Calculated properties

BN (F-43m), Si on B's site next to a vacancy of N, charge -1, spin 1/2, about C1 symmetry, nucleus: B with 3 N at 1.54 to 1.61 Å and 1 Si at 2.02 Å, 2.7 Å from the atom with the most spin | DFT-HSE06 (remark: in a test radical the isotropic part was over 25% off the all-electron value) | principal ¹¹B hyperfine coupling constant of smallest magnitude 46.7 MHz | ¹¹B principal hyperfine component A2 (intermediate in magnitude) 47.8 MHz | principal ¹¹B hyperfine coupling constant with the largest absolute value 70.2 MHz | core-polarization contribution to the ¹¹B isotropic hyperfine coupling constant -7.08 MHz